First-principles data

| Crystal | Symmetry | System | Functional | Remark | Result |
|---|---|---|---|---|---|
| C₂CrTi(112̄0) | R3̄m, rhombohedral | 8.8 Å film | DFT-r2SCAN | doubtful | density of states within about 0.2 eV of the Fermi level 0.417 states/eV per atom |
| CdPbTe₂(101̄0) | R3̄m, rhombohedral | 7.8 Å film | DFT-PBE | - | surface energy 0.2 J/m2 |
| HfCoIrSi2 | Cmme | (110) surface, 9.5 Å film | DFT-r2SCAN | - | net moment 0.1 μB/atom |
| Mo2GaC MAX phase | P63/mmc | N substituting for C, 25% N | DFT-r2SCAN | - | density of states within about 0.4 eV of the Fermi level 0.589 states/eV per atom |